Computed values

At the transition-state theory on r2SCAN+rVV10 level, the reaction MoF6 → MoF5* + F* at a full inhibitor layer of 3-hexyne (bound by hexyne → C6H9* + ½ H2; 3.4 per nm²) on clean W(110) surface (1.48 nm² periodic slab, gas held at 10 Pa) (remark: not checked against measurements; a product has no bond to the surface, and might desorb; each molecule is taken to wait as the bound ion; from a constrained structure, not a true saddle; its electronic state is in doubt; the adsorbed precursor is ionized, so this holds only at about one per cell; the product can fall back, so it assumes a further step that takes 1 s; with estimated vibrations) shows a log10(r_net / s⁻¹) per site at 250 °C, competing reactions neglected of 0.5, a log10(r_net / s⁻¹) per site at 400 °C, competing reactions neglected of -2.1 and a log10(r_net / s⁻¹) per site at 550 °C, competing reactions neglected of -4.0. At the transition-state theory on ωB97M-V//r2SCAN+rVV10 level, the reaction C6H5S* + H* → PhSH at a full inhibitor layer of benzenethiol (bound by PhSH + OH* → C6H5S* + H2O; 4.2 per nm²) on a-HfO2 (6.7 OH/nm²) (1.19 nm² of surface per supercell) (remark: r2SCAN+rVV10 missed its lab check on layers' densities and losses; one patch of a glass that a learned potential made; the loss may only thin the layer) shows a log10(r_net / s⁻¹) per site at 150 °C, competing reactions neglected of 0.1, a log10(r_net / s⁻¹) per site at 250 °C, competing reactions neglected of 3.6, a log10(r_net / s⁻¹) per site at 350 °C, competing reactions neglected of 6.0 and a log10(r_net / s⁻¹) per site at 450 °C, competing reactions neglected of 7.6.